First-principles data

Zn-doped GaAs (10^19.7 cm⁻³) grown at 900 °C with an anion share of 0.7; HSE (33% exact exchange) defect energies in mass action; log10 hole carrier concentration (cm-3): 19.70; solute supersaturation Δμ: -0.266 eV
SnSe, doped with 10^19.6 cm⁻³ Na, grown at 550 °C with anion share 1; VASP (PBEsol with hybrid band edges); log10 hole carrier concentration (cm-3): 19.64; acceptor binding energy: 0.00163 eV; log10 of the compensating charge density in cm⁻³: 15.09; solute supersaturation Δμ: -0.209 eV
BAs with 40% BP, doped with 10^18.85 cm⁻³ Be, grown at 900 °C with anion share 0.5 and 10^−1 bar of hydrogen, annealed at 700 °C; VASP (PBEsol with hybrid band edges); log10 hole carrier concentration (cm-3): 18.74; log10 of the compensating charge density in cm⁻³: 12.18; solute supersaturation Δμ: -0.00932 eV
4H-SiC crystal grown in hydrogen (10^−2.5 bar, 1400 °C, anion share 1) with Al incorporated at 10^17.9 cm⁻³ and then heat-treated at 1400 °C; HSE06 defect energies in mass action (remark: hydrogen from H2 or its compound with the anion, whichever gives it the lower chemical potential); log10 hole carrier concentration (cm-3): 16.98; log₁₀ of the solute saturation concentration in cm⁻³: 19.06; solute supersaturation Δμ: -0.745 eV
CuAlO2 grown at 1100 °C (anion share 1, Cu share 0) with Li at a doping level of 10^16 cm⁻³; our DFT code (r2SCAN); log10 hole carrier concentration (cm-3): 19.39; log₁₀ of the solute saturation concentration in cm⁻³: 19.53; solute supersaturation Δμ: -0.968 eV
GaAs:Be (50% GaP, [Be] = 10^18.75 cm⁻³, growth temperature 850 °C, anion share 0.5); HSE (33% exact exchange) defect energies in mass action; log10 hole carrier concentration (cm-3): 18.75; log10 of the compensating charge density in cm⁻³: 14.39; solute supersaturation Δμ: -0.360 eV
Zn-doped GaAs (10^17 cm⁻³) grown at 900 °C with an anion share of 0.75; VASP (PBEsol); log10 hole carrier concentration (cm-3): 17.00; log10 of the compensating charge density in cm⁻³: 15.43; log₁₀ of the solute saturation concentration in cm⁻³: 20.86; solute supersaturation Δμ: -1.53 eV
MoSe2, doped with 10^20.7 cm⁻³ Nb, grown at 1100 °C with anion share 0.3 and 10^−3.5 bar of hydrogen, annealed at 425 °C; VASP (PBEsol); log10 hole carrier concentration (cm-3): 20.70; acceptor binding energy: 0.0840 eV; log₁₀ of the solute saturation concentration in cm⁻³: 21.13; solute supersaturation Δμ: -0.308 eV
GaAs incorporating 35% GaP and 10^18.8 magnesium atoms per cm³, grown at 1000 °C with anion share 0.75 under a hydrogen pressure of 10^−1 bar and subsequently heat-treated at 475 °C; HSE (33% exact exchange) defect energies in mass action; log10 hole carrier concentration (cm-3): 18.80; solute supersaturation Δμ: -0.167 eV
SnO, doped with 10^20.1 cm⁻³ Na, grown at 400 °C with anion share 1 and 10^−2.5 bar of hydrogen, annealed at 275 °C; VASP (PBEsol) (remark: hydrogen from H2 or its compound with the anion, whichever gives it the lower chemical potential); log10 hole carrier concentration (cm-3): 20.12; log10 of the compensating charge density in cm⁻³: 14.11; solute supersaturation Δμ: 0.304 eV
cadmium-doped GaSe with a dopant concentration of 10^17.4 cm⁻³, grown at 900 °C with anion share 0.98 and a hydrogen partial pressure of 10^−2.5 bar; HSE06 defect energies in mass-action equilibrium; log10 hole carrier concentration (cm-3): 16.02; log10 of the compensating charge density in cm⁻³: 15.03
GaP, doped with 10^16.9 cm⁻³ Mg, grown at 800 °C with anion share 0.5; HSE (33% exact exchange) defect energies in mass action; log10 hole carrier concentration (cm-3): 16.88; solute supersaturation Δμ: -0.315 eV
Ga-doped Ge (10^19.92 cm⁻³) grown at 800 °C; VASP (PBEsol with hybrid band edges); log10 hole carrier concentration (cm-3): 19.92; log10 of the compensating charge density in cm⁻³: 12.54; log₁₀ of the solute saturation concentration in cm⁻³: 20.58; solute supersaturation Δμ: -0.422 eV
GaAs incorporating 50% GaP and 10^19.25 zinc atoms per cm³, grown at 800 °C with anion share 0.45 under a hydrogen pressure of 10^−1 bar and subsequently heat-treated at 550 °C; VASP (PBEsol with hybrid band edges); log10 hole carrier concentration (cm-3): 19.23; log₁₀ of the solute saturation concentration in cm⁻³: 19.59; solute supersaturation Δμ: -0.110 eV
ZnSe with 11% ZnTe, doped with 10^17.3 cm⁻³ Li, grown at 1000 °C with anion share 0.8; VASP (PBEsol with hybrid band edges); log10 hole carrier concentration (cm-3): 16.88; acceptor binding energy: 0.0779 eV; log₁₀ of the solute saturation concentration in cm⁻³: 20.85; solute supersaturation Δμ: -0.812 eV
GaAs with 50% GaSb, doped with 10^16.6 cm⁻³ Mg, grown at 700 °C with anion share 0.5; VASP (PBEsol with hybrid band edges); log10 hole carrier concentration (cm-3): 16.75; log₁₀ of the solute saturation concentration in cm⁻³: 18.90; solute supersaturation Δμ: -0.747 eV
Nb-doped WS2 (10^19.3 cm⁻³) grown at 1100 °C with an anion share of 0.9; VASP (PBEsol); log10 hole carrier concentration (cm-3): 18.72; solute supersaturation Δμ: -1.08 eV
InP, doped with 10^17.05 cm⁻³ Mg, grown at 800 °C with anion share 0.7; VASP (PBEsol); log10 hole carrier concentration (cm-3): 17.03; acceptor binding energy: 0.0331 eV; log₁₀ of the solute saturation concentration in cm⁻³: 18.86; solute supersaturation Δμ: -0.449 eV
ZnTe grown in a hydrogen ambient (10^−1 bar, 500 °C, anion share 0) with P at a doping level of 10^17.5 cm⁻³ and given a post-growth anneal at 450 °C; VASP (PBEsol); log10 hole carrier concentration (cm-3): 17.42; solute supersaturation Δμ: -0.685 eV
10^19.85 cm⁻³ Ga-doped Ge–50 at.% Si grown at a temperature of 900 °C; VASP (PBEsol with hybrid band edges); log10 hole carrier concentration (cm-3): 19.85; acceptor binding energy: 0.0256 eV; solute supersaturation Δμ: -0.198 eV
Ta-doped WSe2 (10^18 cm⁻³) grown at 600 °C with an anion share of 0.7; VASP (PBEsol with hybrid band edges); log10 hole carrier concentration (cm-3): 17.27; solute supersaturation Δμ: -0.804 eV
Be-doped GaAs (10^17.8 cm⁻³) grown at 600 °C with an anion share of 0.6; our DFT code (r2SCAN); log10 hole carrier concentration (cm-3): 17.75; log₁₀ of the solute saturation concentration in cm⁻³: 20.48; solute supersaturation Δμ: -1.02 eV
SnS grown in a hydrogen ambient (10^−4 bar, 700 °C, anion share 1) with Na at a doping level of 10^19.95 cm⁻³ and given a post-growth anneal at 350 °C; VASP (PBEsol) (remark: hydrogen from H2 or its compound with the anion, whichever gives it the lower chemical potential); log10 hole carrier concentration (cm-3): 20.24; acceptor binding energy: 0.00140 eV; solute supersaturation Δμ: -0.325 eV
B-doped diamond (C) with a dopant concentration of 10^20.35 cm⁻³, annealed at 700 °C after growth at 1700 °C and a hydrogen pressure of 10^−1 bar; our DFT code (r2SCAN) (remark: hydrogen from H2 or its compound with the anion, whichever gives it the lower chemical potential); log10 hole carrier concentration (cm-3): 20.35; log₁₀ of the solute saturation concentration in cm⁻³: 20.28; solute supersaturation Δμ: 0.0559 eV